{"formula": "tetragonal MgY2ScO", "sg": "P4/mmm", "xc": "GGA-PBEsol", "density of states within about 0.2 eV of the Fermi level [states/eV per atom]": 0.837, "shear modulus (Hill average) [GPa]": 46.11, "Young's modulus (Hill average) [GPa]": 115.5, "elastic constant C11 [GPa]": 136.9, "elastic constant C12 [GPa]": 25.18, "elastic constant C13 [GPa]": 65.62}
{"formula": "PtNi2Ga", "sg": "P4/mmm", "xc": "mBEEF", "density of states within about 0.2 eV of the Fermi level [states/eV per atom]": 0.439, "mean Fermi velocity [10⁵ m/s]": 3.601, "spin polarisation near the Fermi level [%]": -49.71, "largest spin moment on one atom [μB]": 0.542}
{"formula": "Sn2Cd3Se2Te3", "sg": "R3m", "xc": "HSE", "density of states within about 0.2 eV of the Fermi level [states/eV per atom]": 0.103}
{"formula": "tetragonal SrNi2B2N", "sg": "I4/mmm", "xc": "HSE", "density of states within about 0.2 eV of the Fermi level [states/eV per atom]": 0.339, "shear modulus (Hill average) [GPa]": 79.46, "Young's modulus (Hill average) [GPa]": 202.8, "elastic constant C11 [GPa]": 214.4, "elastic constant C12 [GPa]": 141.8, "elastic constant C13 [GPa]": 93.17}
{"formula": "tetragonal ZrCoGe2", "sg": "P4/nmm", "xc": "r²SCAN+rVV10", "density of states within about 0.2 eV of the Fermi level [states/eV per atom]": 0.442}
{"formula": "ZrAuMg4", "sg": "P6/mmm", "xc": "r²SCAN", "density of states within about 0.2 eV of the Fermi level [states/eV per atom]": 0.431}
{"formula": "hexagonal Cu6GaGe", "sg": "P-6m2", "xc": "r²SCAN+SOC", "density of states within about 0.2 eV of the Fermi level [states/eV per atom]": 0.305}
{"formula": "cubic HfAuCuZn", "sg": "F-43m", "xc": "r²SCAN", "density of states within about 0.2 eV of the Fermi level [states/eV per atom]": 0.339, "mean Fermi velocity [10⁵ m/s]": 6.296, "Drude plasma energy (mean over directions) [eV]": 4.782, "resistivity times mean free path, ρλ (mean over directions) [10⁻¹⁶ Ω m²]": 14.48}
{"formula": "Ni3InSn2", "sg": "P6/mmm", "case": "+3% biaxial strain in the (0001) plane", "xc": "vdW-DF-cx", "density of states within about 0.2 eV of the Fermi level [states/eV per atom]": 0.401, "energy relative to the unstrained cell [meV/atom]": 21.45, "mean in-plane stress, positive in tension [GPa]": 6.027}
{"formula": "hexagonal Ca2AuCuP2", "sg": "P-6m2", "case": "-1% biaxial strain in the (10-10) plane", "xc": "r²SCAN", "density of states within about 0.2 eV of the Fermi level [states/eV per atom]": 0.170, "energy relative to the unstrained cell [meV/atom]": 1.729, "mean in-plane stress, positive in tension [GPa]": -1.456}
{"formula": "tetragonal Rh3CuTi4", "sg": "P4/mmm", "xc": "GGA-PBEsol", "density of states within about 0.2 eV of the Fermi level [states/eV per atom]": 1.067}
{"formula": "TaB", "sg": "Cmcm", "case": "+0.75% uniaxial strain along [001]", "xc": "PBEsol+SOC", "density of states within about 0.2 eV of the Fermi level [states/eV per atom]": 0.203, "mean Fermi velocity [10⁵ m/s]": 5.999}
{"formula": "tetragonal ZrNbV2Ge2", "sg": "P4mm", "xc": "TM", "remark": "doubtful: the cell isn't fully relaxed", "density of states within about 0.2 eV of the Fermi level [states/eV per atom]": 0.431}
{"formula": "tetragonal Au2HgGeTe4", "sg": "I-42m", "xc": "LDA", "density of states within about 0.2 eV of the Fermi level [states/eV per atom]": 0.166}
{"formula": "WMoRh2", "sg": "I4/mmm", "xc": "LAK", "density of states within about 0.2 eV of the Fermi level [states/eV per atom]": 0.477, "mean Fermi velocity [10⁵ m/s]": 7.084}
{"formula": "tetragonal Ti2Ge", "sg": "P4/nmm", "xc": "vdW-DF-cx", "density of states within about 0.2 eV of the Fermi level [states/eV per atom]": 0.892}
{"formula": "orthorhombic Ti3Ir2AgGaAl2", "sg": "Amm2", "xc": "r²SCAN", "density of states within about 0.2 eV of the Fermi level [states/eV per atom]": 0.458}
{"formula": "HfTiZrSn", "sg": "P4mm", "xc": "GGA-PBEsol", "density of states within about 0.2 eV of the Fermi level [states/eV per atom]": 1.333, "mean Fermi velocity [10⁵ m/s]": 2.354, "Drude plasma energy (mean over directions) [eV]": 3.609, "Drude plasma energy (in the basal plane) [eV]": 4.070, "Drude plasma energy (along c) [eV]": 2.438, "resistivity times mean free path, ρλ (mean over directions) [10⁻¹⁶ Ω m²]": 11.38}
{"formula": "rhombohedral BaSrZnGa", "sg": "R3m", "xc": "r²SCAN+D3(BJ)", "density of states within about 0.2 eV of the Fermi level [states/eV per atom]": 0.980, "mean Fermi velocity [10⁵ m/s]": 2.505}
{"formula": "tetragonal Pd4Se", "sg": "P-421c", "case": "-1% biaxial strain in the (001) plane", "xc": "GGA-PBEsol", "density of states within about 0.2 eV of the Fermi level [states/eV per atom]": 0.449, "energy relative to the unstrained cell [meV/atom]": 1.468, "mean in-plane stress, positive in tension [GPa]": -1.476}
{"formula": "C11b Cr2Al", "case": "+1.6% biaxial strain in the (110) plane", "xc": "HISS", "density of states within about 0.2 eV of the Fermi level [states/eV per atom]": 0.383, "mean Fermi velocity [10⁵ m/s]": 5.530, "energy relative to the unstrained cell [meV/atom]": 8.431, "mean in-plane stress, positive in tension [GPa]": 6.702}
{"formula": "rhombohedral TbY2Si6", "sg": "R-3m", "xc": "WC", "remark": "not the ground state; doubtful: the run may have ended in a false, metastable or unconverged electronic or spin state", "density of states within about 0.2 eV of the Fermi level [states/eV per atom]": 3.111, "largest spin moment on one atom [μB]": 0.000}
{"formula": "Cd4Pd2GaAl", "sg": "P-6m2", "xc": "AM05", "density of states within about 0.2 eV of the Fermi level [states/eV per atom]": 0.224}
{"formula": "trigonal Al2Ga2N3As", "sg": "P3m1", "xc": "r²SCAN", "density of states within about 0.2 eV of the Fermi level [states/eV per atom]": 0.097}